Simulation summary

a-InZnO (In:Zn = 2:1), O atom (bonded to 1 In and 3 Zn; 2.98 Å from the defect) at interstitial H (charge -1; as H on metal; nearest metals Zn at 1.7 Å, In at 2.1 Å, In at 2.2 Å, In at 3.0 Å and In at 3.0 Å) / HSE06 on r2SCAN geometries (remark: such values missed their lab check; a learned potential made the glass; usually not the lowest form at this charge) / ¹⁷O quadrupole coupling C_Q (eQV_zz/h) 2.79 MHz
2H-MoS2 (P63/mmc) with Br on 6.25% of the S sites (2.3×10²¹ cm⁻³), bulk layered crystal, periodic array of neutral dopants, at the undoped r2SCAN+rVV10 lattice, no spin-orbit coupling / TASK on r2SCAN+rVV10 geometries (remark: not checked against measurements; its carriers are neither clearly free nor bound) / energy of the conduction valley at K relative to the valley between Γ and K (undoped host) -0.072 eV
In2O3 (amorphous), O atom (bonded to 3 In; 2.68 Å from the defect) at an O vacancy holding one H (charge +1; as H on metal; the missing O was bonded to 4 In; nearest metals In at 2.3 Å, In at 2.4 Å, In at 2.5 Å, In at 2.6 Å and In at 3.5 Å) / HSE06 on r2SCAN geometries (remark: such values missed their lab check; a learned potential made the glass) / ¹⁷O quadrupole coupling C_Q (eQV_zz/h) 4.58 MHz
monoclinic HfO2 (P21/c), La on Hf's site next to W on Hf's site, charge 0, spin 1/2, about C1 symmetry, nucleus: Hf with 7 O at 2.04 to 2.39 Å, 3.47 Å from the atom with the most spin / r2SCAN on HSE06 geometries (remark: hardly checked against measurements for such a metal; the isotropic part lacks core polarization) / isotropic hyperfine coupling constant of ¹⁷⁷Hf 6.41 MHz / dipolar ¹⁷⁷Hf hyperfine coupling constant T (A∥ = a_iso + 2T) 0.60 MHz
β-silicon nitride, point defect Rh_i, charge +2, spin 1/2, about Ci symmetry, nucleus: N with 3 Si at 1.78 to 1.80 Å and 1 Rh at 2.29 Å, 2.29 Å from the atom with the most spin, mean of 2 alike, the higher in isotropic coupling's size of 2 such / DD-PBE0 on HSE06 geometries / ¹⁴N isotropic hyperfine coupling constant 3.30 MHz / nitrogen-14 anisotropic hyperfine parameter (A∥ − a)/2 0.52 MHz / quadrupolar coupling constant C_Q for nitrogen-14 0.66 MHz / Voronoi spin population of the atom 0.003 electrons
a single Al adatom on Al(111) with Mn in a quarter of its top layer / transition-state theory on RPBE with PBEsol's prefactor (remark: not checked against measurements; the adatom is metastable, as it's lower once it enters or rearranges the surface; the adatom is partly embedded, or the surface buckles under it; the added element's arrangement is assumed; the prefactor is assumed, and may be tenfold off) / rate constant k_ex(25 °C) per path for exchange with a surface atom 1.6e+06 s⁻¹ / rate constant k_ex(100 °C) per path for exchange with a surface atom 3.7e+07 s⁻¹ / rate constant k_ex(250 °C) per path for exchange with a surface atom 1.4e+09 s⁻¹ / rate constant k_ex(400 °C) per path for exchange with a surface atom 1e+10 s⁻¹
antipolar orthorhombic (Pbca) HfO2 with Cr on 12.5% of the cation sites and compensating vacancies on 3.12% of the O sites, stress-free, one quasi-random Hf28Cr4O62 cell / HSE06 on r2SCAN+rVV10 geometries (remark: not checked against measurements) / calculated band-gap energy (counting any defect levels) 4.28 eV
YF3(010) + 1 YF3 unit, reaction Y* + 3 F* + 2 Hhfac(g) → YF(hfac)2(g) + 2 HF(g) at the added Y atom (originally bonded to 6 F), 1.66 nm^2 surface supercell / HSE06-D3(BJ)//r2SCAN+rVV10 (remark: r2SCAN+rVV10 missed its lab check on which materials etch) / overall ΔE per removed atom 1.91 eV